- cubic TiPdGe (space group F4̄3m), -0.75% equibiaxial strain in (110): GLLB-SC theoretical band gap 0.75 eV
- BaMgNF (space group P4/nmm): DFT-HSE06 theoretical band gap 3.54 eV
- trigonal ZnSe (space group P3m1), +3% equibiaxial strain in (0001): DFT-HSE06 theoretical band gap 2.14 eV; vs measured: unstrained ZnSe (F-43m): band gap 2.69 eV (direct)
- MgRh5 (space group P-62m), -1% biaxial strain in the (0001) plane: r2SCAN+D3(BJ) theoretical band gap 0.00 eV
- tetragonal RhCoP (space group P4/nmm): LDA (VWN) theoretical band gap 0.00 eV
- tetragonal LiSr₂CuO₄ (space group P4/mmm), fixed LiSr₂AgO₄ cell: DFT-PBEsol (remark: doubtful: the gap is so narrow that the bands may be crossed or inverted) theoretical band gap 0.14 eV
- monoclinic Ga₃AlSb₄ (space group Pm): TASK theoretical band gap 0.82 eV
- Sr2NiCuSb2 (space group P-6m2), -1.2% biaxial strain in the (0001) plane: HISS+SOC theoretical band gap 0.00 eV
- orthorhombic SnPb₃STeSe₂ (space group Pmm2): DFT-PBEsol (remark: doubtful: the gap is so narrow that the bands may be crossed or inverted) theoretical band gap 0.12 eV
- tetragonal Zr₂RuIn (space group P4/mmm), at 16 gigapascals: DFT-PBEsol theoretical band gap 0.00 eV
- tetragonal SnSi₇ (space group P4̄m2), -1.2% equibiaxial strain in (001): DFT-HSE06 theoretical band gap 0.79 eV
- tetragonal AgIr₇ (space group P4/mmm): r2SCAN+SOC theoretical band gap 0.00 eV